First-principles data

formula, space group, case, functional, remark, surface energy per unit area [J m⁻²]
(110) GdFe5Al4 surface, No. 47, -, r2SCAN, -, 1.12
(103) CrCoAl2 surface, No. 123, -, PBEsol, -, 2.15
(10-1) La4SbO4I surface, No. 2, -, r²SCAN+D4, -, 0.81
(11-20) La2Pd17 surface, No. 166, -, r2SCAN, -, 1.43
WFe5P3, Amm2, (011) surface, r2SCAN, -, 1.66
(221) ordered Ba0.5Sr0.5ReO3 surface, No. 225, -, r2SCAN, -, 1.47
(100) Ta2CN surface, No. 141, -, r2SCAN, -, 1.43
K2CdO(O2), Cc, (110) surface, r²SCAN+rVV10, may be polar, 0.57